First-principles data

Task: estimate the r2SCAN result for GaK3Cs3Sb3 [P6_3/mmc].
Answer: field gradient Vzz at Ga 12.06 10²¹ V/m², asymmetry η of the gradient at Ga 0.00, quadrupole resonance frequency of ⁶⁹Ga 24.93 MHz and quadrupole coupling of ⁶⁹Ga 49.86 MHz

Q: What does r2SCAN give for GaZnAgCs3Sb3 [P-6]?
A: The field gradient Vzz at Ga is 13.88 10²¹ V/m², the asymmetry η of the gradient at Ga is 0.00, the quadrupole resonance frequency of ⁶⁹Ga is 28.70 MHz and the quadrupole coupling of ⁶⁹Ga is 57.39 MHz.

Task: estimate the r2SCAN result for Ba8CuZnGa2N8 [C2/m].
Answer: field gradient Vzz at Ga -25.36 10²¹ V/m², asymmetry η of the gradient at Ga 0.05, quadrupole resonance frequency of ⁶⁹Ga 52.45 MHz and quadrupole coupling of ⁶⁹Ga 104.86 MHz